tetragonal ZnGeP$_2$(100) covered by body-centered tetragonal In(110) by r²SCAN+rVV10 => minimum distance across the interface d$_{min}$ 2.50 Å, interfacial dipole -0.226 eV